Simulation summary

compound & system & functional & remark & transition level below conduction band (+1/-1, counting only the hydride at -1) [eV] \\
\hline
interstitial H in amorphous InGaZnO4 (cooled at 3 K/ps) & mean over sites & DD-PBE0 & a learned potential made the glass; not checked against measurements & -0.54 \\